Simulation summary

| crystal | space group | case | method | mixing energy [meV/atom] | interaction parameter [eV per shared site] | density [g/cm³] | volume above Vegard's law [%] |
|---|---|---|---|---|---|---|---|
| CaLu0.25Al1.75O4 | Pnma, #62 | disordered solid solution | r²SCAN | 43.2 | 1.382 | 4.68 | 0.6 |